Simulation summary

When a Pb_Sn center (site 2 of 5) in Sn₇ZnO₈ in Amm2 (sublattice concentration 1/14) is calculated with OFR2 (remark: doubtful: it includes the strain energy of another functional's geometry), the substitutional energy is 0.20 eV.
We ran optB88-vdW on Al substituting for Sn in AuInSn in P42/mmc (1 in 8) and found that its average DOS within approximately ±0.4 eV of the Fermi level is 0.362 states/eV per atom.